Computed values

r2SCAN meta-GGA run on Rh7Bi4S4 (space group C2/m), (110) surface, ending in half a plane of Rh over Rh finished: work function = 4.8 eV
r2SCAN meta-GGA run on Ba4InNbO8(100) surface (space group Cmmm), 2 O termination above Ba4InNbO4 finished: surface energy = 1.0 J/m²
HSE06 hybrid DFT run on Ag2Ga2Te3Se(110) surface (space group C2), Ag termination above Te, from the bulk band edges finished: electron affinity = 4.2 eV
r2SCAN+rVV10 run on CuAlxGa1−xTe2 (x = 0.75) (space group I-42d), random-alloy phase finished: mixing energy = 0.4 meV/atom, interaction parameter = 0.008 eV per shared site, density = 5.48 g/cm³, volume above Vegard's law = 0.0 %
r2SCAN+rVV10 run on Pd3In2Bi2 (space group R-3m) finished: exfoliation energy = 36.8 meV/Å², exfoliation energy = 94 meV/atom, layer states at Fermi level = 0.45 per eV per atom, layer work function = 3.92 eV, layer thickness between outermost nuclei = 5.96 Å
r2SCAN with HSE06 band edges run on MgP2O6 (space group C2/c), point defect S_O, Wyckoff position 8f (0.08, 0.11, 0.15) (remark: further charges may be stable) finished: unpaired electrons (charge +1) = 1, unpaired electrons (charge 0) = 0.00
r2SCAN meta-GGA run on ZrNb2C3(103) surface (space group Immm), ZrNb2C3 termination above ZrNb2C3 finished: surface energy = 1.6 J/m²
r2SCAN with HSE06 band edges run on monoclinic RbTaO3 (space group C2/m), interstitial H finished: transition level above valence band (+1/-1) = 3.95 eV, transition level below conduction band (+1/-1) = 1.19 eV
HSE06 hybrid DFT run on Na3GaS3(001) surface (space group P21/c), S termination above Na, from the bulk band edges finished: ionization energy = 5.8 eV
r2SCAN meta-GGA run on UCr2Al20(111) surface (space group Fd-3m), 6 Al termination above 3 Al finished: work function = 4.2 eV
r2SCAN meta-GGA run on Ca5Si2N6 (space group C2/m) finished: nearest neighbours (Si–N) = 1.73 Å, nearest neighbours (Ca–N) = 2.32 Å
r2SCAN meta-GGA run on La3Rh4Ga2Si2(010) surface (space group Immm), La3Rh4Ga2Si2 termination above La3Rh4Ga2Si2 finished: outer atoms move out from slab middle (Si) = 0.09 Å, outer atoms move out from slab middle (Ga) = -0.09 Å